Simulation summary

formula, space group, method, calculated gap between filled and empty levels [eV]
Sn2Ge2SSe7, Pm, optPBE-vdW, 0.095